{"compound": "CaBiSe2Br", "space_group": "C2/m", "system": "(001) plane strained biaxially by -1.5%", "method": "DFT-PBEsol", "orientationally averaged effective hole mass (harmonic average) [m₀]": 1.742, "E(ε) − E(0) [meV/atom]": 2.894, "mean biaxial stress (tension positive) [GPa]": -1.026}
{"compound": "C22H12N2O2S", "space_group": "P-1", "system": "at p = 1.5 GPa", "method": "HSE06+D3(BJ)", "remark": "doubtful", "CBM effective mass [m₀]": 4.01}
{"compound": "BiNbO4", "space_group": "Cmcm", "system": "using the BiVO4 cell parameters", "method": "DFT-PBEsol", "energy at which optical absorption first reaches 10 per micrometre [eV]": 3.663, "R(589 nm) [%]": 17.25, "optical constant n at 589 nm": 2.421, "extinction coefficient κ (λ = 589 nm)": 0.000, "optical constant n at 193 nm": 2.584, "extinction coefficient κ (λ = 193 nm)": 1.497}
{"compound": "V5Ru3", "space_group": "P4/mmm", "method": "r2SCAN-L", "heat of formation [eV/atom]": -0.30}
{"compound": "Ta3Au2", "space_group": "I4/mmm", "method": "MACE-MPA-0 (machine-learned potential)", "K_0 [GPa]": 198}
{"compound": "SiSn", "space_group": "P63mc", "method": "TPSS", "cell volume per atom [Å³/atom]": 27.7}
{"compound": "Ti2Pt3Ni3", "space_group": "Pmmm", "method": "DFT-PBEsol", "cell volume per atom [Å³/atom]": 13.1}
{"compound": "Pb2HgTe2Cl2", "space_group": "C2/m", "method": "SevenNet-l3i5 (machine-learned potential)", "remark": "doubtful: it relaxed to a cell whose proportions differ from the given one's by over 8%", "heat of formation [eV/atom]": -0.58}
{"compound": "BaBF5", "space_group": "Pmn21", "method": "SevenNet-0 (machine-learned potential)", "remark": "without LO-TO splitting", "maximum zone-center phonon frequency (no LO-TO splitting) [cm⁻¹]": 1113}
{"compound": "Xe", "space_group": "Fm-3m", "experimental value": "Xe (solid, Fm-3m): exciton binding energy = 1 eV (Γ(3/2) exciton series, VUV absorption exciton series), refractive index = 1.49 (40 K)", "method": "HSE06+BSE", "binding energy of the first direct exciton [eV]": 1.562, "spectral position of the lowest-energy bright exciton [eV]": 5.821, "energy at which optical absorption first reaches 10 per micrometre [eV]": 5.596, "R(589 nm) [%]": 5.346, "optical constant n at 589 nm": 1.601}
{"compound": "Zr3PtNiZnAl3", "space_group": "P-6", "method": "DFT-PBEsol", "cell volume per atom [Å³/atom]": 16.7}
{"compound": "Pb5Ge4Si7", "space_group": "Pm", "system": "+3.6% shear strain between [010] and [001]", "method": "DFT-PBEsol", "D(E) averaged from about 0.4 eV below to about 0.4 eV above E_F [states/eV per atom]": 0.236, "E(ε) − E(0) [meV/atom]": 1.590, "shear stress [GPa]": 0.539}